Calculated properties

Task: estimate the r²SCAN result for GaB2P2Sb (P3m1, No. 156).
Answer: lowest optical phonon at the zone centre (negative if imaginary) 90.21 cm⁻¹, mean lattice thermal conductivity at 300 K 60.90 W/(m K), lattice thermal conductivity across the c axis at 300 K 65.98 W/(m K), lattice thermal conductivity along the c axis at 300 K 50.73 W/(m K) and mean lattice thermal conductivity at 300 K with a single isotope of each element 67.34 W/(m K)

Q: What does r²SCAN give for SrAg6F8 (R-3) (+1.5% uniaxial strain along [1-100])?
A: The lowest optical phonon at the zone centre (negative if imaginary) is 29.19 cm⁻¹.